Simulation summary

a Si dangling bond (backed by two Si and one O) near the interface of HfO2/SiO2 on Si(001), 0.5 Å into the Si from interface 4, the lower (001) face of Si against SiO2, total charge 0, reaction: Si-H + HCl → Si-Cl + H2 | RPBE (remark: one path at one site in one model; not checked against measurements) | forward barrier height 0.85 eV | activation energy of the reverse reaction 1.19 eV | ΔE = E<sub>final</sub> − E<sub>initial</sub> -0.33 eV
low quartz (O<sub>2</sub>Si), (Va<sub>O</sub> + As<sub>Si</sub>) complex, charge 0, spin 1/2, about C1 symmetry, nucleus: O with 2 Si at 1.62 to 1.63 Å, 1.63 Å from the atom with the most spin | HSE06 | site-projected net spin of p character (PAW sphere) 0.024 electrons
AlSb [F-43m], interstitial Ta | DD-RSH-CAM (remark: a lower state may be missing; this method missed its lab check on levels) | ZPL for capture of a valence-band hole (initial charge state 0) 1.05 eV | reorganization energy for hole capture by the q = 0 defect 0.13 eV | mean phonon energy ħω for hole capture at q = 0 32 meV | lower bound on the HR factor for hole capture at charge 0 4.2 | classical NMP hole-capture barrier (initial charge state 0) 1.58 eV | luminescence band maximum for radiative capture of a hole by the defect with charge 0 0.92 eV
AlHI(ads) → AlI(ads) + H(ads) on Al-terminated γ-TiAl(110) | rev-vdW-DF2 (remark: this method missed its lab check; no saddle, as the path falls straight to the products) | activation energy along the proposed path, from the adsorbed reactant 0.07 eV
zincblende GeSi, point defect Pb<sub>Si</sub>, modeled as ordered, uncharged defects at 1E20/cm³ | r2SCAN + T-matrix and Boltzmann transport (remark: this method missed its lab check; the real, disordered material conducts heat much less well) | LTC at 300 K with the defect modelled solely by its mass difference ΔM 39.9 W/mK | lattice thermal conductivity at 300 K with defect scattering from force-constant changes only 86.9 W/mK
amorphous 5:1:3 indium-gallium-zinc oxide, O atom (bonded to 3 In and 1 Zn at 1.98 to 2.26 Å), pristine structure from quench run 4 | r²SCAN (remark: such values missed their lab check; a learned potential made the glass) | nuclear quadrupole coupling constant C_Q of ¹⁷O 2.40 MHz | quadrupolar asymmetry parameter η<sub>Q</sub> 0.70
aqueous Si-Ge scission with NH<sub>3</sub> as the etching species (Si(GeH<sub>3</sub>)(OH)<sub>2</sub>-GeH<sub>3</sub> cluster for SiGe), extra explicit waters: 3, etchant: 1 M, mechanism: associative | r2SCAN-D4/SMD//B3LYP-D4 (remark: this method missed its lab check; in ωB97M-V/SMD it lies below a neighboring minimum, so is no barrier from that side; the vibrations don't confirm a saddle) | G(TS2) − G(separated reactants) for the Si–Ge bond-breaking step at 25 °C 68.3 kJ/mol
NH on am-HfO<sub>2</sub> with a surface OH concentration of 6.7×10¹⁴ cm⁻², non-dissociative adsorption, θ = 0.84 nm⁻² | HSE06-D3//r2SCAN+rVV10 (remark: not checked against measurements; one small patch, and a learned potential made the glass; a bond of the surface opens) | adsorption energy, defined as E(adsorbate/surface) − E(surface) − E(free adsorbate) -2.21 eV
SiHCl2 adsorbed on Si-terminated TaSi2(10-12) | rev-vdW-DF2 (remark: this method missed its lab check; some starts fell apart, so it may be short-lived) | formation energy referenced to gas-phase HCl, SiH<sub>4</sub> and H<sub>2</sub> -2.46 eV
Si dangling bond backed by two Si and one Ge near the interface of the HfO<sub>2</sub>/SiO<sub>2</sub> stack on Si<sub>0.5</sub>Ge<sub>0.5</sub>(001) strained to Si, 0.6 Å deep in Si<sub>0.5</sub>Ge<sub>0.5</sub> from interface 4, the bottom (001) face of Si<sub>0.5</sub>Ge<sub>0.5</sub> in contact with SiO<sub>2</sub> | HSE06 (remark: one site in one model) | total spin magnetization in charge state +1 0.00 μ_B | nearest-neighbor distance of the Si atom, to Si, charge state +1 2.275 angstrom | IAO charge on the silicon atom (q = +1) 0.15 e
two-atom system of uncharged Be and Zn in free space, lowest state found, E(AB) − E(A) − E(B) | scalar-relativistic Hartree-Fock (remark: not checked against measurements) | V(r = 0.35 Å) 680.7 eV | V(r = 0.4 Å) 491.6 eV | V(r = 0.45 Å) 365.2 eV | V(r = 0.5 Å) 274.7 eV | V(r = 0.6 Å) 156.8 eV | V(r = 0.7 Å) 91.57 eV
polar orthorhombic (Pca21) Hf<sub>0.25</sub>Zr<sub>0.75</sub>O<sub>2</sub> with Ba on 6.25% of the cation sites and compensating vacancies on 3.12% of the O sites, zero pressure, one Zr<sub>23</sub>Hf<sub>7</sub>Ba<sub>2</sub>O<sub>62</sub> SQS | r2SCAN+rVV10 | cell volume per cation 34.36 Å3 | average polar anion displacement relative to the fluorite structure 0.297 angstrom
wet-etch step in which aqueous OH⁻ breaks the B-N bond of the SiBN cluster model B(OH)<sub>2</sub>-NHSiH<sub>3</sub>, extra explicit waters: 3, etchant: 1 M, mechanism: associative | ωB97M-V/SMD//B3LYP-D4 (remark: this method missed its lab check) | Gibbs free energy barrier at 25 °C (largest rise from the reactants or any preceding minimum) 58.0 kJ/mol | log10 of the Eyring rate constant per bond (s⁻¹) at 25 °C and 1 M etchant 2.6 | log_10 of the second-order transition-state theory rate constant per bond in M⁻¹ s⁻¹ (25 °C, dilute limit) 2.6
self-trapped-hole peroxide state (q = +2) in a-In-Ga-Zn-O with In:Ga:Zn = 3:1:1, within a few Å of a VBM O site, initial bond lengths: O–Zn 1.88 and 1.97 Å, O–In 2.09 Å | DD-PBE0 (remark: a learned potential made the glass; not checked against measurements, and a related check on crystals missed; a single hole may be bound too weakly; one site in one model) | U_eff -0.56 eV
gaseous FeCl, name: iron monochloride | r2SCAN-D4//ωB97X-D3(BJ) (remark: the quartet is spin-contaminated, so the true gap may differ much; a ground state's spin is unsure) | electronic energy of the quartet relative to the sextet 0.13 eV
LiCaPb intermetallic [P-6m2], cell and coordinates from the r²SCAN meta-GGA | LAK + Boltzmann transport with a constant mean free path (remark: the same calculation in r2SCAN missed its lab check) | ordinary R<sub>H</sub> at 295 K (H ∥ a, low-field limit, negative if electron-like) 14.8 ×10⁻¹⁰ m³/C | ordinary part of the weak-field Hall coefficient at 295 K for H//c (R<sub>H</sub> < 0 if electron-like) 15.6 ×10⁻¹⁰ m³/C | ordinary ⟨R<sub>H</sub>⟩ (295 K, B → 0, orientation average) 15.1 ×10⁻¹⁰ m³/C